Computed values

Q: What does GGA-PBEsol give for the (110) face of Co4PtNi in Pmm2 (d_slab = 8.2 Å)?
A: The surface energy per unit area is 2.22 J m-2.